First-principles data

When Al6MoO12 (R-3) is calculated with r2SCAN+D3(BJ) (remark: doubtful), the average electron effective mass is 6.68 m₀.

We ran r2SCAN-L on cubic antiperovskite Ca3GeO (Pm-3m) and found that its optical absorption threshold at 10 per micron is 1.029 eV, its optical reflectance for 589 nm light is 35.86 %, its real part of the complex refractive index at 589 nm is 3.348, its extinction coefficient κ (λ = 589 nm) is 1.406, its real part of the complex refractive index at 193 nm is 1.200 and its extinction coefficient κ (λ = 193 nm) is 1.597.

When La6O12U (R-3) is calculated with HISS, the calculated VBM–CBM gap is 4.56 eV.

We ran HSE06 on Hf3In3Zr2 (Immm) and found that its θD^el is 264.8 K.